First-principles data

Mn diffusion along the Σ11 (332)[1-10] symmetric tilt grain boundary in fcc Cu
functional: RPBE
remark: the same calculation in r2SCAN missed its lab check; may depend on the cell's width
activation energy in the easiest direction minus the bulk's: -0.58 eV
activation energy in the easiest direction minus the bulk's, plus the segregation energy: -0.73 eV